DFT results

V (Im3̄m), tensile loading in the [111] direction, uniaxial stress state
functional: r2SCAN
remark: past the first instability in r2SCAN
smallest vanadium–vanadium separation at maximum stress between atoms that were neighbours at zero strain: 2.5 angstrom
d_max(V–V) at peak stress over the neighbour pairs of the undeformed lattice: 3.55 angstrom